We ran ωB97X-D3(BJ) on the transition state of the gas-phase ligand exchange Ti(CH3)Cl3 + AlCl3 → TiCl4 + Al(CH3)Cl2 (singlet path) and found that its r(Ti–C) for the bond being broken is 2.08 Å, its Mayer bond order of the scissile titanium–carbon bond is 1.03, its r(Al–Cl) for the bond being broken is 2.10 Å, its Mayer bond order of the scissile aluminum–chlorine bond is 1.14, its r(Ti–Cl) for the bond being formed is 3.19 Å and its BO_Mayer(Ti–Cl) of the forming bond is 0.14.